Calculated properties

Q: What does r2SCAN meta-GGA give for Ni2PdIn2 (space group P3m1) (in the unit cell of Ni2CuIn2)?
A: The average DOS within approximately ±0.2 eV of the Fermi level is 0.520 states/eV per atom, the isotropic shear modulus μ (Hill approximation) is 44.26 GPa, the Young's modulus (Voigt–Reuss–Hill average) is 120.8 GPa, the stiffness matrix element C11 is 200.7 GPa, the stiffness matrix element C12 is 126.7 GPa and the stiffness matrix element C13 is 98.34 GPa.

Task: estimate the PBEsol+D3(BJ) result for AlSe2 (space group P63/mmc) (remark: doubtful).
Answer: average DOS within approximately ±0.2 eV of the Fermi level 0.361 states/eV per atom

Q: What does DFT (PBEsol) give for In4Cd3 (space group R-3m) (remark: doubtful: it relaxed to a cell whose proportions differ from the given one's by over 8%)?
A: The average DOS within approximately ±0.2 eV of the Fermi level is 0.413 states/eV per atom.

Task: estimate the DFT (PBEsol) result for WP4 (space group C2/c).
Answer: average DOS within approximately ±0.2 eV of the Fermi level 0.109 states/eV per atom, isotropic shear modulus μ (Hill approximation) 101.2 GPa, Young's modulus (Voigt–Reuss–Hill average) 249.1 GPa, Poisson's ratio from the Hill-averaged bulk and shear moduli 0.230, longitudinal wave speed cL in a polycrystal 6.722 km s⁻¹ and transverse wave speed cT in a polycrystalline solid 3.980 km s⁻¹

Task: estimate the MS2 result for TiAgCoCu (space group Pmmm).
Answer: average DOS within approximately ±0.2 eV of the Fermi level 0.942 states/eV per atom and avg. Fermi velocity vF 2.534 10⁵ m/s

Task: estimate the rVV10 result for Ru2CoPt4Cu (space group P4/mmm) (-1.5% (001) biaxial strain).
Answer: average DOS within approximately ±0.2 eV of the Fermi level 1.099 states/eV per atom, spin polarisation near the Fermi level -15.27 %, largest atomic spin magnetic moment 1.955 μB, magnetocrystalline anisotropy per atom (positive favours an easy axis over an easy plane) -0.042 meV/atom, magnetocrystalline anisotropy energy density (positive for an easy axis) -0.469 MJ/m³ and orbital magnetic moment μL of the most magnetic species 0.062 μB

Task: estimate the HSE06 hybrid DFT result for V2CTe (space group P63/mmc).
Answer: average DOS within approximately ±0.2 eV of the Fermi level 0.456 states/eV per atom, isotropic shear modulus μ (Hill approximation) 38.16 GPa, Young's modulus (Voigt–Reuss–Hill average) 106.1 GPa, stiffness matrix element C11 222.9 GPa, stiffness matrix element C12 143.8 GPa and stiffness matrix element C13 122.6 GPa

Q: What does DFT (PBEsol) give for Mn3CuAl4 (space group Pmmm) (+2.4% (001) biaxial strain)?
A: The average DOS within approximately ±0.2 eV of the Fermi level is 0.881 states/eV per atom, the spin polarisation near the Fermi level is -45.34 %, the largest atomic spin magnetic moment is 1.928 μB, the strain-induced change in total energy is 13.99 meV/atom and the average in-plane stress (tensile positive) is 7.092 GPa.

Q: What does HSE06+D3(BJ) give for NbS2 (space group R-3m)?
A: The average DOS within approximately ±0.2 eV of the Fermi level is 0.463 states/eV per atom and the avg. Fermi velocity vF is 5.550 10⁵ m/s.

Q: What does DFT (PBEsol) give for VW2Si6 (space group Immm)?
A: The average DOS within approximately ±0.2 eV of the Fermi level is 0.303 states/eV per atom.

Task: estimate the r²SCAN+rVV10 result for Nb8Re (space group I4/mmm).
Answer: average DOS within approximately ±0.2 eV of the Fermi level 1.075 states/eV per atom

Task: estimate the DFT-LDA result for TiNiPtAl (space group F-43m).
Answer: average DOS within approximately ±0.2 eV of the Fermi level 0.850 states/eV per atom and avg. Fermi velocity vF 2.871 10⁵ m/s

Q: What does MS2 give for ZrNiGe4 (space group P4/mmm)?
A: The average DOS within approximately ±0.2 eV of the Fermi level is 0.428 states/eV per atom.

Q: What does HSE06 hybrid DFT give for Au3Sn (space group Fm-3m)?
A: The average DOS within approximately ±0.2 eV of the Fermi level is 0.195 states/eV per atom.

Task: estimate the r2SCAN meta-GGA result for Mn5Ga (space group Cmmm) (remark: doubtful).
Answer: average DOS within approximately ±0.2 eV of the Fermi level 0.841 states/eV per atom, spin polarisation near the Fermi level 24.16 % and largest atomic spin magnetic moment 3.105 μB

Q: What does DFT-LDA give for BaNiGe2 (space group Cmcm)?
A: The average DOS within approximately ±0.2 eV of the Fermi level is 0.614 states/eV per atom.

Task: estimate the SCAN result for AlNi2Cu5 (space group C2/m).
Answer: average DOS within approximately ±0.2 eV of the Fermi level 0.387 states/eV per atom

Q: What does r²SCAN-L give for MnNi6Ga (space group P-6m2)?
A: The average DOS within approximately ±0.2 eV of the Fermi level is 0.906 states/eV per atom, the spin polarisation near the Fermi level is -47.61 % and the largest atomic spin magnetic moment is 3.501 μB.

Task: estimate the r2SCAN meta-GGA result for Ta2V4FeIr (space group Pm).
Answer: average DOS within approximately ±0.2 eV of the Fermi level 0.629 states/eV per atom

Q: What does OFR2 give for InCoSb (space group F-43m)?
A: The average DOS within approximately ±0.2 eV of the Fermi level is 0.657 states/eV per atom and the avg. Fermi velocity vF is 4.879 10⁵ m/s.

Q: What does r²SCAN+rVV10 give for Zr3Pd2PtIn3 (space group P-62m)?
A: The average DOS within approximately ±0.2 eV of the Fermi level is 0.376 states/eV per atom.

Q: What does DFT (PBEsol) give for Ta7Ge (space group Pm-3)?
A: The average DOS within approximately ±0.2 eV of the Fermi level is 0.768 states/eV per atom, the isotropic shear modulus μ (Hill approximation) is 88.55 GPa, the Young's modulus (Voigt–Reuss–Hill average) is 232.0 GPa, the stiffness matrix element C11 is 332.9 GPa, the stiffness matrix element C12 is 138.4 GPa and the stiffness matrix element C44 is 83.19 GPa.

Task: estimate the HLE17 result for Fe2PtAl3 (space group P4/mmm).
Answer: average DOS within approximately ±0.2 eV of the Fermi level 0.705 states/eV per atom, spin polarisation near the Fermi level -50.38 % and largest atomic spin magnetic moment 1.932 μB

Task: estimate the MS0 result for Sc3Co2Al4 (space group P-6) (treated as non-magnetic).
Answer: average DOS within approximately ±0.2 eV of the Fermi level 0.431 states/eV per atom and relative energy (reference: run with ferromagnetic initial moments) 119.5 meV per Co atom

Task: estimate the r2SCAN meta-GGA result for YRhC (space group P42/mmc).
Answer: average DOS within approximately ±0.2 eV of the Fermi level 0.475 states/eV per atom, isotropic shear modulus μ (Hill approximation) 60.14 GPa, Young's modulus (Voigt–Reuss–Hill average) 158.5 GPa, stiffness matrix element C11 404.0 GPa, stiffness matrix element C12 83.09 GPa and stiffness matrix element C13 73.91 GPa

Q: What does DFT (PBEsol) give for Sc5GeTe4 (space group I4/m)?
A: The average DOS within approximately ±0.2 eV of the Fermi level is 0.614 states/eV per atom.

Task: estimate the v2-sregTM result for Y3Rh2LiIn3 (space group P-62m).
Answer: average DOS within approximately ±0.2 eV of the Fermi level 0.576 states/eV per atom

Q: What does DFT (PBEsol) give for GaBi (space group I4/m) (at 3 GPa) (remark: doubtful)?
A: The average DOS within approximately ±0.2 eV of the Fermi level is 0.455 states/eV per atom.

Task: estimate the DFT-LDA result for Pd5Al3 (space group Cmmm).
Answer: average DOS within approximately ±0.2 eV of the Fermi level 0.350 states/eV per atom

Q: What does r2SCAN meta-GGA give for BaCa2Zn2MgCd (space group R3m)?
A: The average DOS within approximately ±0.2 eV of the Fermi level is 0.825 states/eV per atom, the isotropic shear modulus μ (Hill approximation) is 10.07 GPa, the Young's modulus (Voigt–Reuss–Hill average) is 26.56 GPa, the stiffness matrix element C11 is 51.66 GPa, the stiffness matrix element C12 is 21.73 GPa and the stiffness matrix element C13 is 17.85 GPa.

Task: estimate the SCAN result for MgBiF6 (space group R-3m) (P = 8 GPa).
Answer: average DOS within approximately ±0.2 eV of the Fermi level 0.308 states/eV per atom

Task: estimate the r2SCAN meta-GGA result for IrCoAl2 (space group P4/mmm) (+1% (001) biaxial strain).
Answer: average DOS within approximately ±0.2 eV of the Fermi level 0.203 states/eV per atom, avg. Fermi velocity vF 6.615 10⁵ m/s, spin polarisation near the Fermi level 33.22 %, largest atomic spin magnetic moment 0.646 μB, strain-induced change in total energy 3.051 meV/atom and average in-plane stress (tensile positive) 4.021 GPa